Computed values

clean Ru(0001), ordered monolayer of the carboxylic acid C8H8O2 (R-COOH → RCOO* + ½ H2, R = benzyl) by r²SCAN+rVV10 on rev-vdW-DF2 geometries (remark: not checked against measurements; a small difference, which magnifies errors) → ΔE per added molecule (3.17 → 3.97 molecules/nm², ΔE < 0 favorable) -2.6 eV, ΔE per added molecule (3.97 → 4.54 molecules/nm², ΔE < 0 favorable) -0.1 eV
single-silanol-terminated (101) surface of α-cristobalite SiO₂ with a hydroxyl density of 4.9 nm⁻², etch step (*O)3SiF + HF(g) → (*O)2SiF2 + *OH (HF breaking the Si-O back bond; biaxially strained by -4%), 1.50 nm² slab model by transition-state theory on r²SCAN+rVV10 (remark: this method missed its lab check on barriers) → common logarithm of the rate in s⁻¹ per empty site for crossing the barrier from the gas at 1 Torr and 250 °C -6.3, common logarithm of the rate in s⁻¹ per empty site for crossing the barrier from the gas at 1 Torr and 600 °C -2.7, log10 of the forward rate constant (s⁻¹) at 25 °C, starting from the adsorbed reactant -14.0, log10 of the forward rate constant (s⁻¹) at 250 °C, starting from the adsorbed reactant -2.7, log10 of the forward rate constant (s⁻¹) at 600 °C, starting from the adsorbed reactant 3.3
Ir atom inserted into amorphous HfAl₂O₅, q = +1, EF = Eg/2 above the VBM, average of the lowest-energy sites of all cells by PBEsol on r²SCAN geometries (remark: not checked against measurements; a learned potential made the glass; the glass settled further in some cells) → E_sol vs. bulk Ir 2.77 eV, insertion energy relative to an isolated Ir atom -5.60 eV
ferroelectric Pca2_1 HfO₂(001) film sandwiched between W(110) electrodes under short-circuit conditions, 8 cation planes thick, bcc W strained to fit the film, abrupt single-domain model, polarization counted from cubic fluorite, polarized from bottom to top, with one O moved from the film's outermost layer into the electrode at the top interface, one per 79 Å², neutral cell, planes counted from the interface that the polarization points away from by r²SCAN+rVV10 (remark: not checked against measurements) → out-of-plane polar shift between the cation and anion sublattices at cation layer 2 0.29 Å, out-of-plane polar shift between the cation and anion sublattices at cation layer 3 0.30 Å, out-of-plane polar shift between the cation and anion sublattices at cation layer 4 0.30 Å, out-of-plane polar shift between the cation and anion sublattices at cation layer 5 0.30 Å, out-of-plane polar shift between the cation and anion sublattices at cation layer 6 0.31 Å, out-of-plane polar shift between the cation and anion sublattices at cation layer 7 0.31 Å